Rb2SrCaAs2 [P-4m2, #115], Si(As), 1-in-8 replacement; AM05 (remark: doubtful: it includes the strain energy of another functional's geometry); substitution energy: 2.7 eV
Zr3Ti2S10 [P-1, #2], P(S) (site 3 of 5), 1-in-20 replacement; r2SCAN+D3(BJ); substitution energy: 2.9 eV